DFT results

trigonal Cu₂TeSe (P3m1) was studied in DFT (LDA), where its density of states within about 0.4 eV of the Fermi energy equals 0.339 states/eV per atom.